First-principles data

## hexagonal MgTe(10-10) covered by bcc W(111)
r²SCAN+rVV10 results
d_min (film–substrate): 2.74 angstrom
interface dipole (ID): -0.427 eV

## triclinic In4Sn3O12(01-1) covered by MoSi2-type TaNi2(001)
r²SCAN+rVV10 results
d_min (film–substrate): 1.87 angstrom
interface dipole (ID): 0.168 eV

## P4/nmm NaMgAs(001) on I-42d SiO2(001)
r²SCAN+rVV10 results
d_min (film–substrate): 2.13 angstrom

## Cc Cu2GeSe3(010) on Fd-3m MgSc2S4(110)
r²SCAN+rVV10 results
d_min (film–substrate): 2.23 angstrom

## α-Ge3N4(10-10) covered by hexagonal TaB2(10-11)
r²SCAN+rVV10 results
d_min (film–substrate): 1.97 angstrom
interface dipole (ID): -0.0395 eV

## orthorhombic AlTaO4(010) covered by fcc Au(100)
r²SCAN+rVV10 results
d_min (film–substrate): 2.43 angstrom
interface dipole (ID): 0.336 eV

## chalcopyrite AgInTe2(110) covered by A15 Nb3Te(110)
r²SCAN+rVV10 results
d_min (film–substrate): 2.76 angstrom
interface dipole (ID): -1.20 eV

## monoclinic YTaO4(001) covered by D022 NbGa3(112)
r²SCAN+rVV10 results
d_min (film–substrate): 1.97 angstrom
interface dipole (ID): -0.171 eV

## cubic GaSb(110) covered by tetragonal Ti3Ge(110)
r²SCAN+rVV10 results
d_min (film–substrate): 2.60 angstrom
interface dipole (ID): -0.922 eV

## cubic AlAs(110) covered by hexagonal La(0001)
r²SCAN+rVV10 results
d_min (film–substrate): 2.99 angstrom
interface dipole (ID): -1.04 eV

## ilmenite-type CaSnO3(01-12) covered by hexagonal HfB2(0001), lattice match 2
r²SCAN+rVV10 results
d_min (film–substrate): 2.08 angstrom
interface dipole (ID): 1.72 eV

## rhombohedral MgTiO3(0001) covered by antiperovskite Ti3AlN(111)
r²SCAN+rVV10 results
d_min (film–substrate): 1.93 angstrom
interface dipole (ID): 2.15 eV